Ca3ScAu4 (P4/mmm), Ag on the Au site (14-fold site), sublattice concentration 1/16
functional: r²SCAN
average bond length at the dopant site (14 nearest neighbors): 3.332 Å
relative variation of the volume per atom: 0.270 %

Li3MgAl4 (P-4m2), Ag on the Li site (14-fold site), sublattice concentration 1/12
functional: GGA-PBEsol
remark: doubtful: the cells may differ in a second way, such as a distortion that only some of them made, so their differences needn't come from the stated change
average bond length at the dopant site (14 nearest neighbors): 2.971 Å